Computed values

- RhSnSr (#129): r2SCAN+D3(BJ)-ATM V/N 25.5 A^3/atom
- Ca2Mg3Y (#123): PET-MAD-S 1.6 (machine-learned potential) V/N 30.3 A^3/atom
- AlTa2 (#63): DFT (PBEsol) V/N 16.9 A^3/atom
- Ca2Pt2Ga (C2/m): r2SCAN meta-GGA V/N 21.1 A^3/atom
- wurtsalt ZnZrN2 (P3m1): SCAN V/N 12.3 A^3/atom
- CsH2I4K (#97), at 1 GPa: r2SCAN meta-GGA V/N 36.1 A^3/atom
- As2CaSr (#187): HSE06 hybrid DFT V/N 28.8 A^3/atom
- Al5As3In2N4 (#160): MACE-MPA-0 (machine-learned potential) (remark: doubtful: it relaxed to a cell whose proportions differ from the given one's by over 8%) V/N 18.4 A^3/atom